DFT results

Task: estimate the PBEsol result for PtCuGaAs(11-20) (P3m1) (7.6 Å film).
Answer: average nearest-neighbor distance 2.406 angstrom, height difference between the highest and lowest nuclei in the film 6.992 angstrom and shortest interatomic distance 2.368 angstrom

Q: What does LDA give for sodium iron arsenide (NaFeAs) (P4/nmm)?
A: The density of states within about 0.4 eV of the Fermi energy is 0.546 states/eV per atom.